Calculated properties

We ran r²SCAN+rVV10 on a film of Au(110) [Fm-3m] on SrN6(011) [Fddd] and found that its minimum distance across the interface d_min is 2.29 angstrom and its interface dipole is 0.693 eV.

When a film of CuMnAs(001) [P4/nmm] on TiP2S6(100) [Fdd2] is calculated with r²SCAN+rVV10, the minimum distance across the interface d_min is 2.21 angstrom and the interface dipole is -0.783 eV.

When a film of Pt(111) [Fm-3m] on Na3As(0001) [P6_3/mmc], fit 2 is calculated with r²SCAN+rVV10, the minimum distance across the interface d_min is 2.53 angstrom and the interface dipole is 3.58 eV.

We ran r²SCAN+rVV10 on a film of As(0001) [R-3m] on SrZnO2(001) [Pnma] and found that its minimum distance across the interface d_min is 2.77 angstrom and its interface dipole is 0.270 eV.

We ran r²SCAN+rVV10 on a film of NbO(110) [Pm-3m] on CaMg2Bi2(0001) [P-3m1] and found that its minimum distance across the interface d_min is 2.01 angstrom and its interface dipole is -0.641 eV.

When I4/m Ti5Te4(110) on I-42m Cu2CdGeTe4(110) is calculated with r²SCAN+rVV10, the minimum distance across the interface d_min is 2.59 angstrom and the interface dipole is -0.816 eV.

We ran r²SCAN+rVV10 on C2/m TaSb2(20-1) on I-42m Cu2CdSnTe4(101) and found that its minimum distance across the interface d_min is 2.85 angstrom and its interface dipole is 0.191 eV.

We ran r²SCAN+rVV10 on a film of TiAlN2(110) [P4/mmm] [rock salt (100)] on LiO(10-10) [P6_3/mmc] and found that its minimum distance across the interface d_min is 1.69 angstrom and its interface dipole is -0.353 eV.

When a film of V3Sn(110) [Pm-3n] on BN(110) [F-43m] is calculated with r²SCAN+rVV10, the minimum distance across the interface d_min is 2.01 angstrom and the interface dipole is -1.36 eV.

We ran r²SCAN+rVV10 on a film of Nb(110) [Im-3m] on NbFeSb(110) [F-43m] and found that its minimum distance across the interface d_min is 2.54 angstrom and its interface dipole is 0.627 eV.

When a film of LaPd3(110) [Pm-3m] on LaYO3(100) [Pnma] is calculated with r²SCAN+rVV10, the minimum distance across the interface d_min is 2.18 angstrom and the interface dipole is 0.526 eV.

We ran r²SCAN+rVV10 on a film of Ni3S2(01-12) [R32] on BaZnO2(10-12) [P3_121], fit 2 and found that its minimum distance across the interface d_min is 1.85 angstrom and its interface dipole is 2.38 eV.

When a film of Ti(10-10) [P6_3/mmc] on Y3TaO7(110) [C222_1] is calculated with r²SCAN+rVV10, the minimum distance across the interface d_min is 1.93 angstrom and the interface dipole is 0.633 eV.

We ran r²SCAN+rVV10 on a film of Pb(100) [Fm-3m] on SrCO3(101) [Pnma] and found that its minimum distance across the interface d_min is 2.96 angstrom and its interface dipole is 0.818 eV.

When P4/nmm CuMnAs(100) on I4/mmm Bi2O2Se(101) is calculated with r²SCAN+rVV10, the minimum distance across the interface d_min is 1.87 angstrom and the interface dipole is 0.591 eV.

When a film of Ag(100) [Fm-3m] on SrAs(10-10) [P-62m] is calculated with r²SCAN+rVV10, the minimum distance across the interface d_min is 2.70 angstrom and the interface dipole is 1.60 eV.